r²SCAN predicts that monoclinic Au2Cu4Pt3 (space group C2/m) has a shortest distance between two atoms of 2.632 Å.
r²SCAN predicts that orthorhombic Cu2GaNi3(100) surface (space group Cmmm) (7.3 Å film) has a work function of 4.83 eV.
HSE06 predicts that a neutral cobalt-on-phosphorus antisite (Co_P) in orthorhombic CoPTe (space group Pmn21) (24-atom cell) (remark: doubtful: the average over energy may be far from the value at the Fermi level itself, and can even change the other way) has a density of states within about 0.4 eV of the Fermi level of 0.044 states/eV per atom.
LDA gives a neutral tungsten-site vacancy (V_W) (next to 6 Se) in hexagonal Se6TaTe2W3 (space group P-6m2) (36-atom cell) a density of states within about 0.4 eV of the Fermi level of 0.527 states/eV per atom.
PBEsol gives tetragonal AgNiPt4(110) surface (space group P4/mmm) (5.8 Å film) a magnetic moment of 0.19 μB per atom.
HSEsol predicts that a slab cut parallel to the (10-10) plane of Hf6Sn2Zn (about 13 Å thick (on the ordered crystal's own axes), with In for the outermost Sn) has a calculated band gap of 0.00 eV.
r²SCAN predicts that a chromium atom occupying an iron lattice site (Cr_Fe) in tetragonal FeGeK2Te4 (space group I-42m) (1 in 4) has a net spin moment of the cell of 16 μB and a largest spin moment on one atom of 3.820 μB.
HSEsol gives the neutral selenium self-interstitial (Se_i) in monoclinic AlSbSe4 (space group C2/m) (36-atom cell) a density of states within about 0.4 eV of the Fermi level of 0.243 states/eV per atom.
HSE06 gives a gallium atom occupying a titanium lattice site (Ga_Ti) in trigonal Si2Ti (space group P3212) (1 in 9) a density of states within about 0.4 eV of the Fermi level of 0.286 states/eV per atom.
PBEsol predicts that an aluminum atom occupying an iron lattice site (Al_Fe) in tetragonal CuFeTa4 (space group P4/mcc) (1 in 4) has a density of states within about 0.4 eV of the Fermi level of 0.971 states/eV per atom.
TPSS gives orthorhombic AgBC4N2P2 (space group Cmm2) a hole mass (harmonic mean over directions) of 1.839 m_e.
PET-OMat-S (machine-learned potential) predicts that tetragonal Ge2Ni2Zr (space group P4/nmm) has an elastic constant C44 of 51.92 GPa, a Poisson's ratio (Hill average) of 0.376, a longitudinal speed of sound in a polycrystal of 4.992 km/s, a transverse speed of sound in a polycrystal of 2.223 km/s and an elastic Debye temperature of 303.3 K.
r²SCAN predicts that triclinic Co15Mo3NbPt3Ta2 (space group P1) (remark: doubtful) has a volume of 12.4 Å³ per atom.
HSE12s predicts that a slab cut parallel to the (0001) plane of CoRh2 (about 13 Å thick ({111} on the underlying cubic axes)) has a density of states within about 0.2 eV of the Fermi level of 0.392 states/eV per atom, a spin polarisation near the Fermi level of -47.90 % and a largest spin moment on one atom of 2.434 μB.
HSE06 gives an aluminum atom occupying a cobalt lattice site (Al_Co) in rutile-like C4CoN6 (1 in 4) a calculated gap between filled and empty levels of 1.425 eV, a net spin moment of the cell of 2 μB and a largest spin moment on one atom of 0.918 μB.
PBEsol gives monoclinic Si4Sn3 (space group C2/m) a density of states within about 0.4 eV of the Fermi level of 0.062 states/eV per atom.
HSE06+D3 predicts that a free-standing 2D crystal of trigonal Br2Hg (space group P-3m1) (2 layers) has an electron affinity of 4.78 eV.
r²SCAN gives trigonal Ag2InO4Sc (space group P-3m1) a calculated smallest direct gap of 2.055 eV.
PBEsol gives a zinc atom occupying a silicon lattice site (Zn_Si) (5-fold site) in tetragonal CaFe4Si4Zr (space group P4/mmm) (1 in 16) (remark: doubtful: the run may have ended in a false, metastable or unconverged electronic or spin state) a spin polarisation near the Fermi level of -31.94 %, a net spin moment of the cell of 10.68 μB and a largest spin moment on one atom of 1.430 μB.
r²SCAN gives a neutral Sc vacancy (site 1 of 3) in YSc6N7 (space group Immm) (28-atom cell) a mean outward shift of the defect site's first shell of neighbours of 0.155 Å and a largest shift of a host atom of 0.171 Å.
PBEsol+SOC gives monoclinic O4TiV(001) surface (space group C2/m) (6.2 Å film) (remark: doubtful: it includes the strain energy of another functional's geometry) a surface energy of 0.72 J/m².
HSE06 gives Rb substituting for K in K2CoS2 (space group Ibam, orthorhombic) (1 out of 12) (remark: not the ground state) a calculated widest gap near the Fermi level of 2.713 eV, a calculated gap between filled and empty levels of 2.713 eV, a net spin moment of the cell of 18 μB and a largest spin moment on one atom of 2.590 μB.
HSE06+D3(BJ) predicts that a neutral Br vacancy (3-fold site) in Sc2Br2Cl (space group C2/m) (30-atom cell) has a calculated widest gap near the Fermi level of 1.072 eV, a calculated gap between filled and empty levels of 1.072 eV, a net spin moment of the cell of 1 μB and a largest spin moment on one atom of 0.189 μB.
PBEsol gives the (101) surface of Au4Cu (space group I4/mmm) (5.7 Å film) a work function of 5.09 eV.